Computed values

- LaPd2Al3 (P6/mmm): r²SCAN unscreened Drude plasma energy 5.57 eV, smallest principal Drude plasma energy ħω_p 5.15 eV, energy of the lowest plasmon mode 14.59 eV, solar absorptance αs (opaque) 41 %, visible light transmittance of a 10 nm film 31 %, hyperbolic bandwidth 0.00 eV
- Ti6C2O2N (C2/m): r²SCAN unscreened Drude plasma energy 3.57 eV, smallest principal Drude plasma energy ħω_p 2.62 eV, energy of the lowest plasmon mode 13.38 eV, plasmonic quality factor −ε1/ε2 at 633 nm 0.30, solar absorptance αs (opaque) 39 %, visible light transmittance of a 10 nm film 29 %
- Ba2IrPd3Sb4 (P-4m2): r²SCAN unscreened Drude plasma energy 3.94 eV, smallest principal Drude plasma energy ħω_p 1.26 eV, energy of the lowest plasmon mode 12.23 eV, plasmonic quality factor −ε1/ε2 at 633 nm 0.24, solar absorptance αs (opaque) 45 %, visible light transmittance of a 10 nm film 46 %
- Mg2Rh4GaSn (P4/mmm): r²SCAN unscreened Drude plasma energy 4.57 eV, smallest principal Drude plasma energy ħω_p 4.51 eV, energy of the lowest plasmon mode 17.95 eV, solar absorptance αs (opaque) 45 %, visible light transmittance of a 10 nm film 25 %, hyperbolic bandwidth 0.00 eV
- LaRh3B2 (P6/mmm): r²SCAN unscreened Drude plasma energy 5.07 eV, smallest principal Drude plasma energy ħω_p 3.36 eV, energy of the lowest plasmon mode 12.25 eV, plasmonic quality factor −ε1/ε2 at 633 nm 0.11, solar absorptance αs (opaque) 43 %, visible light transmittance of a 10 nm film 31 %
- Ru2GeSb (Pmc21): r²SCAN unscreened Drude plasma energy 2.31 eV, smallest principal Drude plasma energy ħω_p 1.42 eV, energy of the lowest plasmon mode 20.02 eV, onset of interband transitions 0.37 eV, solar absorptance αs (opaque) 53 %, visible light transmittance of a 10 nm film 22 %
- Ca2Pd3As (R-3m): r²SCAN unscreened Drude plasma energy 4.78 eV, smallest principal Drude plasma energy ħω_p 4.00 eV, energy of the lowest plasmon mode 10.53 eV, plasmonic quality factor −ε1/ε2 at 633 nm 0.47, solar absorptance αs (opaque) 36 %, visible light transmittance of a 10 nm film 37 %
- Ca2Ag5Ga5 (Pmmm): r²SCAN unscreened Drude plasma energy 5.63 eV, smallest principal Drude plasma energy ħω_p 5.03 eV, energy of the lowest plasmon mode 11.59 eV, plasmonic quality factor −ε1/ε2 at 633 nm 0.68, solar absorptance αs (opaque) 31 %, visible light transmittance of a 10 nm film 28 %
- LaIrGa5 (P4/mmm): r²SCAN unscreened Drude plasma energy 4.92 eV, smallest principal Drude plasma energy ħω_p 4.00 eV, energy of the lowest plasmon mode 13.79 eV, plasmonic quality factor −ε1/ε2 at 633 nm 0.19, solar absorptance αs (opaque) 40 %, visible light transmittance of a 10 nm film 25 %
- BaCu4As2 (Cmmm): r²SCAN unscreened Drude plasma energy 4.31 eV, smallest principal Drude plasma energy ħω_p 2.80 eV, energy of the lowest plasmon mode 1.54 eV, width of the transparency window above the plasmon 0.00 eV, solar absorptance αs (opaque) 53 %, visible light transmittance of a 10 nm film 37 %
- ScCoCuSi2 (I-4m2): r²SCAN unscreened Drude plasma energy 4.33 eV, smallest principal Drude plasma energy ħω_p 3.99 eV, energy of the lowest plasmon mode 17.88 eV, plasmonic quality factor −ε1/ε2 at 633 nm 0.08, solar absorptance αs (opaque) 46 %, visible light transmittance of a 10 nm film 32 %
- Ta2PtSe4S2 (C2/m): r2SCAN+rVV10 unscreened Drude plasma energy 2.31 eV, smallest principal Drude plasma energy ħω_p 0.32 eV, energy of the lowest plasmon mode 21.24 eV, solar absorptance αs (opaque) 65 %, visible light transmittance of a 10 nm film 47 %, hyperbolic bandwidth 0.56 eV